Ti3Ru3C4 (P3m1)
functional: optPBE-vdW
V/N: 12.5 Å^3/atom

orthorhombic RhCo3Ru2 (Pmm2)
functional: WC
near-Fermi-level density of states (DOS, window half-width ≈ 0.2 eV): 1.458 states/eV per atom
degree of spin polarisation around EF: -23.03 %
largest on-site spin moment: 1.619 Bohr magnetons

monoclinic Ga6Hg2CdHf3 (C2/m), at 12 GPa
functional: r²SCAN
near-Fermi-level density of states (DOS, window half-width ≈ 0.4 eV): 0.269 states/eV per atom

monoclinic In6AgPdNi4 (P2/m)
functional: r²SCAN
V/N: 18.6 Å^3/atom

tetragonal NiCs2Cl5 (P4/mmm)
functional: PBEsol
remark: doubtful
average electron effective mass: 1.75 mₑ

Ag2NiAu (P4/mmm), at 3 GPa
functional: r²SCAN
average electron speed at the Fermi level: 5.044 10⁵ m/s

trigonal Sn3Ge3Se5Te (P3m1)
functional: MACE-MPA-0 (machine-learned potential)
enthalpy of formation: -0.30 eV atom⁻¹

hexagonal Ag2Ba (P6/mmm)
functional: r²SCAN
elastic tensor component C13: 24.26 GPa
elastic tensor component C33: 40.07 GPa
elastic tensor component C44: 17.67 GPa
VRH Poisson's ratio: 0.312
longitudinal sound velocity vl (polycrystalline): 2.973 km s⁻¹
aggregate shear-wave velocity VS: 1.553 km s⁻¹

cubic RhTl2F6 (Fm-3m), uniaxial strain ∥ [110]: -2%
functional: PET-OMat-S (machine-learned potential)
strain-induced change in total energy: 0.259 meV per atom
uniaxial stress (tension positive): -0.231 GPa

tetragonal CoSr2AsO6 (I4/m)
functional: PBEsol
remark: not the ground state
frequency of the lowest Γ-point optical mode (negative values denote imaginary frequencies): 31.18 1/cm

trigonal AlInB2N4 (P3m1)
functional: HSE03
absorption edge at α = 10 μm⁻¹: 4.237 eV
optical reflectivity at a wavelength of 589 nm: 16.81 %
n at 589 nm: 2.372
extinction coefficient k at 589 nm: 0.185
n at 193 nm: 2.634
extinction coefficient k at 193 nm: 0.607

tetragonal Cd3SnSe4 (I4/mmm), (001) biaxial strain, ε = -3%
functional: LDA (VWN)
near-Fermi-level density of states (DOS, window half-width ≈ 0.2 eV): 0.191 states/eV per atom